Simulation summary

[r²SCAN+rVV10] Y8PTe4S3 in R-3m: ⟨ε2^inter⟩ (800–2500 nm) = 25
[r2SCAN meta-GGA] Ti5Nb5Si6 in Amm2: ⟨ε2^inter⟩ (800–2500 nm) = 37
[r2SCAN meta-GGA] Ag6 Al1 Zn1 in P-6m2, hexagonal: ⟨ε2^inter⟩ (800–2500 nm) = 37
[r2SCAN meta-GGA] YZrSi2 in Amm2: ⟨ε2^inter⟩ (800–2500 nm) = 23